At the HSE06 level, Mg<sub>2</sub>Ga (#155) (remark: doubtful) shows a density of states N(E) averaged over approximately E<sub>F</sub> ± 0.4 eV of 0.304 states/eV per atom.